| Crystal | Symmetry | Method | Remark | Result |
|---|---|---|---|---|
| PrPt2 | Fd-3m | DFT-r2SCAN | metallic, and in good metals electrons carry most of the heat | ratio of bulk to shear moduli (K/G) 2.30; speed of longitudinal sound waves 4.17 km s⁻¹; transverse sound velocity 2.19 km s⁻¹; mean sound speed 2.45 km s⁻¹; ΘD 270 K; κL,min 0.65 W m-1 K-1 |
| Pt2Ag2Au5 | No. 2 | DFT-r2SCAN | - | Pt 5d partial density of states at the Fermi level per eV per Pt atom 0.62; Ag 4d partial density of states at the Fermi level per eV per Ag atom 0.049; Au 5d partial density of states at the Fermi level per eV per Au atom 0.098 |
| CaHfNi10 | No. 47 | DFT-r2SCAN | - | mean Ca Bader volume 12.2 Å^3; mean Hf Bader volume 13.5 Å^3; mean Ni Bader volume 12.9 Å^3 |
| YNbON2 | No. 1 | DFT-r2SCAN | - | Bader partial charge averaged over Y sites 2.14 e; Bader partial charge averaged over Nb sites 2.53 e; Bader partial charge averaged over O sites -1.39 e; Bader partial charge averaged over N sites -1.64 e |